At the TASK level, an O vacancy with 2 neighbouring La substituted for 2 Hf, in the near-interface region of the monoclinic HfO₂(001)/amorphous SiO₂ stack (0.2 Å into the monoclinic HfO2 from interface 1) (remark: one site in one model; the defect moves or rebonds away from this site; the same calculation in HSE06 missed its lab check) shows a (0/-2) charge transition level above the VBM of monoclinic HfO₂ of 4.52 eV.